rev-vdW-DF2 gives *SiH3CH3 → *SiH2CH3 + *H on Mo5Si3(110) (Si-terminated) (remark: this method missed its lab check; the barrier may be too low, as DFT didn't follow the whole path; it probably has a faster way to split) an activation barrier from the adsorbed reactant of 0.02 eV and an energy of the transition state relative to the gas-phase reactant of -1.23 eV. rev-vdW-DF2//r2SCAN+rVV10 gives the reaction Ga* + 3 F* + Hacnac(g) → Ga vacancy + GaF2(acnac)(g) + HF(g) (acnac = 4-iminopent-2-en-2-olate) at a top Ga atom (originally bonded to 5 F) on fivefold site on the (01-12) surface of GaF3 (2.01 nm² cell) (remark: r2SCAN+rVV10 missed its lab check on which materials etch) an overall reaction energy per atom removed of 2.74 eV. r2SCAN-D4//ωB97X-D3(BJ) gives the reactant complex of the gas-phase ligand exchange Ru(CH3)Cp(CO)2 + AlCl3 → RuCpCl(CO)2 + Al(CH3)Cl2 (singlet) (remark: not checked against measurements) an enthalpy at 298 K relative to the separated reactants of -72.7 kJ/mol. r2SCAN gives the silicon–nitrogen complex (SiY–NO) in cubic Y2O3 in Ia-3 (charge +4, C1 symmetry, atom: the defect's Si, with 3 O and 1 N as neighbours) an on-site force constant (stiffest axis, with all other atoms held) of 50.2 eV/Å², an on-site force constant (middle axis, with all other atoms held) of 40.8 eV/Å² and an on-site force constant (softest axis, with all other atoms held) of 35.4 eV/Å². RPBE predicts that a lone oxygen adatom on otherwise adsorbate-free β-Mo2N(001) (remark: not checked against measurements) has an adsorption energy from the free atom (negative if bound) of -5.671 eV. RPBE predicts that diffusion of the pair of substitutional Sn and a vacancy on Al sites along the Σ5 (310)[001] symmetric tilt grain boundary in θ-CuAl2 (remark: not checked against measurements) has a migration barrier (along [001]) of 1.15 eV, a migration barrier (along [1-30]) of 1.77 eV, a migration barrier in the easiest direction minus the bulk's of 0.41 eV and a migration barrier in the easiest direction minus the bulk's, plus the segregation energy of -0.56 eV. rev-vdW-DF2 predicts that solid Ta(C2H6NO)(NMe2)4 (C2H6NO has SMILES CN(C)[O-]) (molecular crystal, space group Pca21, 8 formula units per primitive cell) has a mean Ta-O bond length of 2.023 Å, a mean Ta-N bond length of 2.097 Å, a shortest intermolecular O-H contact of 2.25 Å, a shortest intermolecular C-H contact of 2.67 Å, a shortest intermolecular H-H contact of 2.17 Å and a shortest intermolecular Ta-C contact of 4.29 Å. HSE06 on r2SCAN geometries predicts that an O atom (bonded to 3 Ga; 3.65 Å from the defect) at interstitial H (charge -1; as H on metal; nearest metals Zn at 1.7 Å, Zn at 1.7 Å, Zn at 3.2 Å, Ga at 3.3 Å and Ga at 3.3 Å) in amorphous gallium zinc oxide with an atomic Ga:Zn ratio of 1:1 (remark: such values missed their lab check; a learned potential made the glass; usually not the lowest form at this charge) has a quadrupole coupling C_Q of ¹⁷O of 5.56 MHz. r2SCAN gives the tantalum–aluminum complex (TaHf–AlZr) in ZrHfO4 in Pc (an ordered alloy, in its lowest form at each charge) (remark: its two charges lie on unlike sites or axes; not checked against measurements) a transition level above valence band (0/-1) of 4.18 eV, a pressure coefficient of the transition level's height above the valence band (0/-1) of 6 meV/GPa and a pressure coefficient of the transition level's depth below the conduction band (0/-1) of 7 meV/GPa. r2SCAN molecular dynamics predicts that the recoil ejection of Si from the surface of α-cristobalite SiO2(101) slab bearing 4.9 fluorine atoms per square nanometer (kick along the outward normal to the Si atom, which has 4 Si-O bonds to the surface and lies 2.44 Å below the highest atom, 1.63 nm² cell at 0 K, one trajectory after a recoil of 32.23 eV) has a greatest force pulling the Si back of 13.35 eV/Å, a rise of the Si at the greatest force of 0.54 Å, an angle of its flight from the normal (as the Si comes clear) of 15 degrees, a kinetic energy of its lateral motion (as the Si comes clear) of 0.21 eV, a kinetic energy of the slab (as the Si comes clear) of 4.95 eV and a largest displacement in the slab (as the Si comes clear) of 1.99 Å. HSE06 on r2SCAN geometries gives a Ga atom (bonded to 4 O at 1.81 to 1.94 Å) in amorphous In-Ga-Zn-O (In:Ga:Zn = 1:2:1) (defect-free, quenched sample 5) (remark: such values missed their lab check; a learned potential made the glass) a quadrupole coupling C_Q of ⁷¹Ga of 25.5 MHz. rev-vdW-DF2//r2SCAN+rVV10 gives the ligand transfer Cl* + HI → I* + HCl, which hands I to a top La atom (originally bonded to 8 Cl) on LaCl3(10-10) (1.96 nm² cell) (remark: not checked against measurements) an adsorption energy before reaction (negative if bound) of -0.40 eV, a reaction energy (from the separated reactants to the separated products) of 0.18 eV, a reaction energy (from the separated reactants to the adsorbed products, before desorption) of -0.13 eV, a desorption energy of the gaseous product of 0.31 eV and a reaction energy (from the separated reactants to the separated products, in the surface's lowest form found) of -0.02 eV. r2SCAN molecular dynamics gives one impact of a neutral 15 eV Ar atom on pristine (10-10) facet of GaN (incident along the normal, on a line that passes 1.79 Å from N at the top and 1.80 Å from Ga 0.3 Å below the top, slab at 0 K, depths below the host's highest atom, negative above it) (remark: one trajectory, not a mean) a distance from the projectile to its nearest atom (at 1.3 fs) of 3.66 Å, a distance from the projectile to its nearest atom (at 8.9 fs) of 3.11 Å, a distance from the projectile to its nearest atom (at 16.5 fs) of 2.62 Å, a distance from the projectile to its nearest atom (at 24.2 fs) of 2.26 Å, a distance from the projectile to its nearest atom (at 34.2 fs) of 1.95 Å and a distance from the projectile to its nearest atom (at 38.1 fs) of 1.88 Å. r2SCAN gives an O atom (bonded to 1 Ga and 3 Zn; 3.15 Å from the defect) at an O vacancy holding one H (charge -1; as H on metal; the missing O was bonded to 1 Ga and 2 Zn; nearest metals Zn at 1.3 Å, Zn at 2.0 Å, Ga at 2.7 Å, Ga at 3.2 Å and Ga at 3.4 Å) in amorphous gallium zinc oxide with an atomic Ga:Zn ratio of 1:2 (remark: not checked against measurements; a learned potential made the glass; metals trap two of the electrons, and in HSE06 such forms are almost never as stable as charge +1; without the cell's charged background, about 0.2 eV higher per unit of positive charge; with the core hole its sign may differ) an initial-state O 1s binding-energy shift (relative to its element's mean in the defect-free film) of 0.13 eV and an initial-state O 1s binding-energy shift (relative to the same atom without the defect) of -0.23 eV. transition-state theory on ωB97M-V//r2SCAN+rVV10 gives the reaction ZnEt* → Zn* + Et* (further dissociation; following ZnEt2 → ZnEt* + Et*; the grafted Zn is bonded to one O of the surface) on clean (-111) facet of monoclinic ZrO2 (1.33 nm² cell) (remark: not checked against measurements; the saddle may be that of another motion) a log10 of the rate constant of crossing the barrier in s⁻¹ (100 °C) of -17.2, a log10 of the rate constant of crossing the barrier in s⁻¹ (200 °C) of -11.0, a log10 of the rate constant of crossing the barrier in s⁻¹ (300 °C) of -7.0 and a log10 of the rate constant of crossing the barrier in s⁻¹ (400 °C) of -4.2. HSE06 predicts that La on Al's site next to La on Al's site in α-Al2O3 in R-3c (in its lowest form at each charge) (remark: not checked against measurements) has a relaxation volume (charge 0) of 35.0 Å³, a slope of the formation energy with tensile biaxial strain in the (001) plane (charge 0) of -1205 meV/%, a slope of the formation energy with tensile strain under uniaxial stress along [100] (charge 0, minimum over orientations) of -446 meV/% and a slope of the formation energy with tensile strain under uniaxial stress along [100] (charge 0, maximum over orientations) of -409 meV/%.